First-principles data

We ran r²SCAN on AuAlTiSe4 (I-4) and found that its computed smallest direct gap is 1.361 eV.

We ran DFT-LDA on Zr2TiSn2Se10 (P3m1) (remark: doubtful: it includes the strain energy of another functional's geometry) and found that its E_form is -0.91 eV atom⁻¹.

We ran r²SCAN on NbPd (P4/nmm) and found that its E_form is -0.30 eV atom⁻¹.

When Ta2NbPO10 (Cm) is calculated with PET-OMat-S (machine-learned potential), the V/N is 11.9 Å^3/atom.

We ran r²SCAN on BiGa2AlN4 (I-4) and found that its V/N is 13.1 Å^3/atom.

When Si3Sb4 (P-43m) is calculated with PET-OMat-S (machine-learned potential), the E_form is 0.21 eV atom⁻¹.

We ran GGA-PBEsol on NbWMo2 (Fm-3m) and found that its E_form is -0.11 eV atom⁻¹.

We ran GGA-PBEsol on ScInS2 (P-3m1) and found that its elastic constant C33 is 112.1 GPa, its elastic constant C44 is 14.48 GPa, its Voigt-Reuss-Hill Poisson ratio ν_VRH is 0.310, its longitudinal wave velocity of the polycrystalline aggregate is 4.438 km s⁻¹, its aggregate shear-wave velocity V_S is 2.329 km s⁻¹ and its Debye temperature from elastic wave velocities is 277.1 K.

We ran PBEsol+D3 on C10Br8 (P2_1/c) and found that its computed smallest direct gap is 1.973 eV.

We ran PET-OMAD-S (machine-learned potential) on LiMgBi (Cmcm) (remark: doubtful: it includes the strain energy of another functional's geometry) and found that its E_form is -0.10 eV atom⁻¹.

We ran HSE on Pt6CuSb (P4/mmm) (P4/mmm atomic arrangement with 67% mixed pairs) and found that its computed energy gap is 0.00 eV.

We ran PET-OMat-S (machine-learned potential) on LaNi2AsN (Cmcm) (sheared by +3% between the [001] and [010] axes) and found that its strain energy is 2.639 meV/atom and its τ is 1.947 GPa.

When K5AuAs2 (R-3m) is calculated with MACE-MPA-0 (machine-learned potential), the softest optical mode frequency at q = 0 (negative if unstable) is 44.98 1/cm.

When TaRuCoGa (F-43m) is calculated with PBEsol+SOC, the electronic density of states near the Fermi level (within about 0.2 eV) is 0.544 states/eV per atom, the maximum site-projected spin moment is 0.778 μB and the magnitude of the largest atomic orbital magnetic moment is 0.038 μB.

When Mg3PbH2 (Cmcm) is calculated with GGA-PBEsol, the electronic density of states near the Fermi level (within about 0.4 eV) is 0.126 states/eV per atom, the shear modulus (VRH average) is 21.33 GPa, the VRH Young's modulus is 55.64 GPa, the Voigt-Reuss-Hill Poisson ratio ν_VRH is 0.304, the longitudinal wave velocity of the polycrystalline aggregate is 3.939 km s⁻¹ and the aggregate shear-wave velocity V_S is 2.090 km s⁻¹.

We ran SCAN0 on NiCr2TiO6 (R3) and found that its net magnetization is 0.40 μ_B/atom.

When CuAuLi8 (I4_1/a) ((001) biaxial strain, ε = -0.5%) is calculated with HSE, the V/N is 16.2 Å^3/atom.

When Cs2PdF3I (Amm2) is calculated with PET-MAD-S 1.6 (machine-learned potential) (remark: without LO-TO splitting), the highest Γ-point phonon frequency is 489 1/cm.

When ZnAl2O4 spinel (Fd-3m) (+1.5% shear strain between [001] and [110]) is calculated with r²SCAN, the computed smallest direct gap is 4.714 eV.

We ran GGA-PBEsol on Sb2GaP3 (Immm) (remark: without LO-TO splitting) and found that its highest Γ-point phonon frequency is 252 1/cm.

When Ru2Ta2C3 (C2/m) is calculated with MACE-MPA-0 (machine-learned potential), the V/N is 11.6 Å^3/atom.

When NbSn2 (Fddd) is calculated with r²SCAN, the electronic density of states near the Fermi level (within about 0.4 eV) is 0.494 states/eV per atom, the shear modulus (VRH average) is 50.44 GPa, the VRH Young's modulus is 130.2 GPa, the Voigt-Reuss-Hill Poisson ratio ν_VRH is 0.291, the longitudinal wave velocity of the polycrystalline aggregate is 4.593 km s⁻¹ and the aggregate shear-wave velocity V_S is 2.493 km s⁻¹.

We ran CAM-B3LYP on Au2ScInS4 (P222_1) and found that its computed smallest direct gap is 4.849 eV.

When Cs2LiCrBr6 (P-3m1) (FM configuration) is calculated with HSE, the net magnetization is 0.30 μ_B/atom.